r2SCAN+rVV10 run on FeNiB2 (No. 31), substitutional sulfur impurity at the boron site (S_B) (next to 2 B, 3 Fe and 4 Ni), on 1 of 16 sublattice sites (remark: doubtful: it includes the strain energy of another functional's geometry) finished: substitution energy E_sub = 2.7 eV
SevenNet-0 (machine-learned potential) run on FeCoNi (No. 107) (remark: doubtful: it relaxed to a cell whose proportions differ from the given one's by over 8%) finished: minimum optical phonon frequency ω_min at the Γ point (imaginary modes negative) = 128.3 cm⁻¹
PET-OMat-S (machine-learned potential) run on Si3Ge2Sn (No. 156) finished: E_f = 0.1 eV per atom
LDA run on diamond cubic tin, (001) facet, H-terminated 19.9 Å slab (remark: doubtful) finished: density of states within about 0.2 eV of the Fermi energy = 0.031 states/eV per atom
WC run on Cu4SnAs10 (No. 160) finished: calculated HOMO-LUMO energy gap ΔE_HL = 0.000 eV
MACE-MPA-0 (machine-learned potential) run on ZrSnGe2O8 (No. 21) finished: E_f = -2.1 eV per atom
GGA-PBEsol run on PdCo2Si6 (No. 164), substitutional molybdenum impurity at the palladium site (Mo_Pd), on 1 of 4 sublattice sites finished: density of states within about 0.4 eV of the Fermi energy = 0.295 states/eV per atom
GGA-PBE run on AgPdAl2 (No. 225) finished: E_f = -0.4 eV per atom